Computed values

interstitial H at the metastable form of the coincidence interface of RuAl(110) with O-terminated α-quartz SiO2(0001), area per solute 1.26 nm², supercell with 10:6 surface cells, rotation angle 0°, in-plane strains in SiO₂ of 1.1% and -1% by DFT-PBEsol (remark: the same calculation in r2SCAN missed its lab check; an idealized interface, with no sites tried inside the SiO2; the partner has distorted; the clean interface may be only metastable; the interface was relaxed in a higher electronic state; the conductor would break within itself first; the fracture surfaces are metastable; the bare oxygen-rich face may have a lower form) → Δ(2γ_int) per solute atom in the Rice-Wang model, solute on the RuAl fracture surface (negative = embrittling) 0.09 eV